Computed values

| compound | functional | remark | result |
|---|---|---|---|
| Ti3AlC(100)/InAs(110) interface | r2SCAN+rVV10 | this method failed a lab check: work of separation | work of separation 1.83 J/m² |
| VIr3(110)/cubic CdSe(110) interface | r2SCAN+rVV10 | - | shortest distance across 2.45 Å; interface dipole 0.18 eV |
| InF3(01-12)/MnF2(101) interface | r2SCAN+rVV10 | - | work of separation 1.27 J/m²; shortest distance across 2.02 Å; interface dipole 2.46 eV |
| I41/amd CaCrO4(101) on C2/m Al2O3(100) | r2SCAN+rVV10 | - | work of separation 0.77 J/m²; shortest distance across 1.97 Å; interface dipole -1.39 eV |
| IrF3(01-12)/GaP(110) heterointerface | r2SCAN+rVV10 with HSE06 band edges | - | valence offset (film less substrate) -0.31 eV; conduction offset (film less substrate) 0.71 eV |
| ZrN(100)/TaN(11-20) (P-62m) interface | r2SCAN+rVV10 | - | shortest distance across 2.14 Å |
| KCl(001)–Ti(0001) interface | r2SCAN+rVV10 | this method failed a lab check: a work of adhesion's change between two substrates | work of separation 0.53 J/m²; work of adhesion (at most twice the metal's surface energy) 0.53 J/m²; contact angle 141 degrees |
| YS contact to 3C-SiC(110) | DFT-r2SCAN | - | interface energy 2.04 J/m² |
| Zn0.4375Cd0.125Mg0.4375S0.125Se0.8125Te0.0625/MgSe heterojunction (substrate: InP(001)) | HSE06 with spin–orbit coupling | - | electron barrier from the first layer into the second 0.410 eV; hole barrier from the first layer into the second 0.701 eV; calculated first layer's gap 2.412 eV; calculated second layer's gap 3.524 eV |
| LaSn3(110) on a cubic CdS(110) substrate | r2SCAN+rVV10 with HSE06 band edges | this method failed a lab check: a barrier's change between two metals on one substrate | electron barrier 0.15 eV; hole barrier 1.96 eV |
| BaZrO3/Ba0.5Pb0.5Zr0.5Sn0.5O3 heterojunction (substrate: BaZrO3(001)) | a dielectric-dependent hybrid with spin–orbit coupling | - | hole barrier from the first layer into the second -0.264 eV; calculated first layer's gap 5.163 eV; calculated second layer's gap 4.692 eV |
| a-La2Si2O7 deposited on InP | r2SCAN with hybrid band edges | a learned potential made the glass; this method failed its lab check | electron barrier 3.296 eV; hole barrier 2.125 eV |